Calculated properties

Formula  Symmetry  Theory  Absorption cross section per particle volume (C_abs/V) for a small sphere immersed in water, 400 to 700 nm [μm²/μm³]  Absorption cross section per particle volume (C_abs/V) for a small sphere immersed in water, 700 to 1350 nm [μm²/μm³]
Li2ZnSn2  I41/amd  r²SCAN  7.9  3.1
Ti3ZnO  Cmcm  r²SCAN  15  4.9
GaIn3Mg  #2  r²SCAN  5.0  1.4
CaIrSr2  #62  r²SCAN  25  8.0
AlGa3Pd12  #123  r²SCAN  13  4.8
Ca2ZnIn2  C2/m  r²SCAN  22  5.4
AlY2  #63  r²SCAN  15  5.1
GeN2STi4  #187  r²SCAN  19  5.2
CoFeY  #74  r²SCAN  15  4.1
Al2PaRe  #11  r²SCAN  11  3.9
SrSn3  P4mm  r²SCAN  13  3.0
AlGe2ScZn  #156  r²SCAN  9.3  3.4
NbCo2B2  P21/m  r²SCAN  11  3.5
Ba3Cu2Sn7  #65  r²SCAN  20  4.9
Al6AuCa  #123  r²SCAN  9.1  4.5
BFe4Sc  #191  r²SCAN  15  4.4